Calculated properties

Formula	Case	Method	Remark	Result
reaction P2* → 2 P* on Ru/Si-terminated CsCl-type RuSi(110)	-	r²SCAN+rVV10//rev-vdW-DF2	not checked against measurements	reaction energy E_rxn, non-interacting separate adsorbates 0.07 eV
wurtzite CoO(0001) with 5.7 bridging OH per nm² (a model of native cobalt oxide)	reaction O-H* + HfCl4 → O-HfCl3* + HCl at a full inhibitor layer of acetylacetone (enol) (bound by Hacac + OH* → C5H7O2* + H2O; 2.8 per nm²), supercell area of 1.40 nm²	HSE06-D3(BJ)//r²SCAN+rVV10	not checked against measurements	ΔE, separated reactants → separated products -1.27 eV
amorphous SiO2 with 4.1 OH/nm²	reaction O-H* + WCl5 → O-WCl4* + HCl, supercell area of 1.45 nm²	HSE06-D3(BJ)//r²SCAN+rVV10	not checked against measurements; one patch of a glass that a learned potential made; the slab has a lower form	ΔEr for forming the adsorbed products from the non-interacting reactants -0.64 eV; ΔE, separated reactants → separated products -0.64 eV; reaction energy from the separated reactants to the separated products, with the surface annealed -0.77 eV; E_des of the gaseous product 0.00 eV
the reaction IrF6* + Si* → IrF5* + SiF* on Si-terminated IrSi(011) (axes b < a < c)	-	r²SCAN+rVV10//rev-vdW-DF2	this method puts whole depositions too far uphill	reaction energy E_rxn, non-interacting separate adsorbates -2.68 eV
the reaction CH2NH2* → CH2NH* + H* on Hf/N-terminated HfN(100)	-	rev-vdW-DF2	not checked against measurements; the program warned about an electronic state	reaction energy E_rxn, non-interacting separate adsorbates -0.05 eV
decomposition of surface-bound CHC to surface-bound C2 and hydrogen adatom on Ru(10-15)	-	RPBE//rev-vdW-DF2	not checked against measurements	reaction energy E_rxn, non-interacting separate adsorbates 0.05 eV
bare Cu(111)	reaction [C2H4]H* + RuO4 → [C2H4]ORuO2(OH)* at a full inhibitor layer of iodoethane (bound by EtI → C2H5* + I*; 2.7 per nm²), 1.48 nm² cell	optB88-vdW//r²SCAN+rVV10	not checked against measurements	ΔEr for forming the adsorbed products from the non-interacting reactants -2.78 eV
amorphous Si3N4 with 4.3 NH2 and 4.3 NH per nm²	reaction Ru(tmm)(CO)3 → Ru(tmm)(CO)2* + CO (Ru(tmm)(CO)3 = tricarbonyl(trimethylenemethane)ruthenium) at a full inhibitor layer of methanesulfonic acid (bound by MeSO3H + NH2* → CH3SO3* + NH3; 3.4 per nm²), less one molecule per cell,, 1.16 nm² cell	ωB97M-V//r²SCAN+rVV10	not checked against measurements; its edge-sharing tetrahedra may be unusually reactive; one patch of a glass that a learned potential made; the slab has a lower form	ΔEr for forming the adsorbed products from the non-interacting reactants 0.20 eV; ΔE, separated reactants → separated products 0.39 eV
decomposition of surface-bound MoF3 to surface-bound MoF2 and fluorine adatom on Mo(111)	-	r²SCAN+rVV10//rev-vdW-DF2	this method puts whole depositions too far uphill	reaction energy E_rxn, non-interacting separate adsorbates 0.08 eV
amorphous HfO2 with 6.7 OH per nm²	reaction O-H* + Hf(MeCp)2Me(OMe) → O-Hf(MeCp)2(OMe)* + CH4 (Hf(MeCp)2Me(OMe) = methoxo(methyl)bis(methylcyclopentadienyl)hafnium) at a full inhibitor layer of acetylacetone (enol) (bound by Hacac + OH* → C5H7O2* + H2O; 3.3 per nm²), 1.19 nm² cell	optB88-vdW//r²SCAN+rVV10	not checked against measurements; a surface atom is drawn up, over an unknown barrier; one patch of a glass that a learned potential made	ΔEr for forming the adsorbed products from the non-interacting reactants -0.35 eV
reaction TiI* → Ti* + I* on Si/Ti-terminated C54-TiSi2(131) (axes a < b < c)	-	rev-vdW-DF2	this method puts whole depositions too far uphill	reaction energy E_rxn, non-interacting separate adsorbates 0.69 eV
reaction Al(EtCp)Cl2* → AlCl2* + (EtCp)* on Al/Ir-terminated IrAl(110)	-	rev-vdW-DF2	this method puts whole depositions too far uphill	reaction energy E_rxn, non-interacting separate adsorbates 0.03 eV
amorphous TiO2 with 4.1 OH/nm²	reaction O-H* + MoO2Cl2 → O-MoO2Cl* + HCl at a full inhibitor layer of 3-hexyne (bound by hexyne + H* → C6H11*; 2.7 per nm²), supercell area of 1.46 nm²	rev-vdW-DF2//r²SCAN+rVV10	not checked against measurements; one patch of a glass that a learned potential made	ΔEr for forming the adsorbed products from the non-interacting reactants -0.32 eV
the reaction Si2H6* → SiH3SiH2* + H* on Si-terminated tetragonal MoSi2(112) precovered with 16.9 Si per nm²	1.24 nm² cell	RPBE//rev-vdW-DF2	not checked against measurements; the surface itself rearranges; the layer rearranges into a lower form than its reference; the layer has a lower arrangement that the search missed	reaction energy E_rxn, non-interacting separate adsorbates -1.25 eV
surface decomposition of RuO(OH)* to RuO2* + H* on the Al termination of RuAl(100)	-	RPBE//rev-vdW-DF2	this method puts whole depositions too far uphill	reaction energy E_rxn, non-interacting separate adsorbates 0.03 eV
reaction Sc(acac)3* + H* → Sc(acac)2* + Hacac* on Al/Sc-terminated Al3Sc(111)	Hacac: acetylacetone (enol), acac: acetylacetonate	optB88-vdW//rev-vdW-DF2	this method puts whole depositions too far uphill	reaction energy E_rxn, non-interacting separate adsorbates 1.29 eV
the reaction HI* → H* + I* on Al-terminated Al3Ta(110)	-	optB88-vdW//rev-vdW-DF2	not checked against measurements	reaction energy E_rxn, non-interacting separate adsorbates -1.42 eV
CH3CO* → CH3C* + O* step on an Rh(111) surface pre-dosed with 6.0 CH3C per nm²	A = 1.01 nm²	r²SCAN+rVV10//rev-vdW-DF2	not checked against measurements; the slab's lower magnetic state isn't used	reaction energy E_rxn, non-interacting separate adsorbates -0.04 eV
amorphous Si2N2O with surface coverages of 1.7 nm⁻² for NH2, 3.4 nm⁻² for OH and 3.4 nm⁻² for NH	reaction N-H* + SiCl4 → N-SiCl3* + HCl, supercell area of 1.18 nm²	rev-vdW-DF2//r²SCAN+rVV10	not checked against measurements; its edge-sharing tetrahedra may be unusually reactive; one patch of a glass that a learned potential made; the adsorbed by-product has given its proton to another atom; the slab has a lower form	ΔEr for forming the adsorbed products from the non-interacting reactants -0.86 eV; E_des of the gaseous product 0.81 eV
Ti(NH)F3(ads) → TiNF3(ads) + H(ads) on TiN(100) with mixed N/Ti termination	-	r²SCAN+rVV10//rev-vdW-DF2	this method puts whole depositions too far uphill	reaction energy E_rxn, non-interacting separate adsorbates 0.77 eV
H-terminated Si(001)-(2×1) except at the reaction site	reaction SiCl3* + H* → SiCl2* + HCl(g) (elimination from an adsorbed fragment; the group's Cl leaves with the other site's H, and its Si atom bonds to that site) at the two atoms of one dimer (Si-SiCl3 and Si-H), surface supercell of 2.36 nm²	rev-vdW-DF2//r²SCAN+rVV10	not checked against measurements	energy change of reaction, final state = separated products 2.23 eV; energy change of reaction up to the adsorbed products 2.00 eV; desorption energy of the gas-phase product 0.23 eV
AlFI(ads) → AlF(ads) + I(ads) on RhAl(110) with mixed Al/Rh termination	-	RPBE//rev-vdW-DF2	this method puts whole depositions too far uphill; a pose with a barely broken bond is lower	reaction energy E_rxn, non-interacting separate adsorbates -0.55 eV
surface decomposition of Al(CH3)2ClI* to Al(CH3)2Cl* + I* on the Al termination of Al3Ti(110)	-	r²SCAN+rVV10//rev-vdW-DF2	this method puts whole depositions too far uphill; an adsorbate has partly split	reaction energy E_rxn, non-interacting separate adsorbates -0.05 eV
amorphous MoO3 slab with a surface OH density of 4.1 per nm², modeling the native oxide on molybdenum	reaction O-[C3H9Si]* + Hf(NMe2)4 → O-Hf(NMe2)3* + [C3H9Si]NMe2 (Hf(NMe2)4 = tetrakis(dimethylamido)hafnium) at a full inhibitor layer of (dimethylamino)trimethylsilane (bound by SiMe3(NMe2) + H* → SiC3H9* + C2H7N; 2.7 per nm²), supercell area of 1.46 nm²	r²SCAN+rVV10	not checked against measurements; one patch of a glass that a learned potential made	ΔEr for forming the adsorbed products from the non-interacting reactants 0.01 eV
reaction Mo(N(CH3)2)4(NH2)* → Mo(N(CH3)2)3(NH2)* + N(CH3)2* on Mo/N-terminated β-Mo2N(001)	-	rev-vdW-DF2	this method puts whole depositions too far uphill	reaction energy E_rxn, non-interacting separate adsorbates -1.02 eV
the reaction CHNH* → HCN* + H* on Si-terminated MnP-type RhSi(011) (axes b < a < c)	-	optB88-vdW//rev-vdW-DF2	not checked against measurements	reaction energy E_rxn, non-interacting separate adsorbates 0.53 eV
decomposition of surface-bound BHBr2 to surface-bound BHBr and bromine adatom on W(110)	-	r²SCAN+rVV10//rev-vdW-DF2	not checked against measurements	reaction energy E_rxn, non-interacting separate adsorbates -1.25 eV
reaction chd* → cyclo[CH2CHCHCHCHCH]* + H* on Al-terminated γ-TiAl(110)	chd: 1,3-cyclohexadiene	r²SCAN+rVV10//rev-vdW-DF2	not checked against measurements; the slab's lower magnetic state isn't used	reaction energy E_rxn, non-interacting separate adsorbates -0.33 eV
otherwise clean Si(001)-2×1	reaction SiH2Cl* → SiH2* + Cl* (decomposition of an adsorbed fragment; the group's Cl moves to a surface Si atom that is three or more bonds from its site, and its Si atom bonds to a surface Si atom that is two bonds from its site) at the two atoms of one dimer (Ge-SiH2Cl and Ge-Cl), 2.36 nm² cell	HSE06-D3(BJ)//r²SCAN+rVV10	not checked against measurements; a state with two lone dangling bonds may have a lower, spin-polarized form	ΔrE -0.59 eV
surface decomposition of HCN* to CH* + N* on the Si termination of CoSi2(111)	-	optB88-vdW//rev-vdW-DF2	not checked against measurements; the surface itself rearranges	reaction energy E_rxn, non-interacting separate adsorbates 1.29 eV
surface decomposition of SiICH3* to SiCH3* + I* on the Si termination of NbSi2(10-12)	-	r²SCAN+rVV10//rev-vdW-DF2	not checked against measurements	reaction energy E_rxn, non-interacting separate adsorbates -1.05 eV
c-[CCCH(O)CHCHCH]* → CHCHCHCCCHO* on Ir(211)	-	r²SCAN+rVV10//rev-vdW-DF2	not checked against measurements	reaction energy E_rxn, non-interacting separate adsorbates -0.30 eV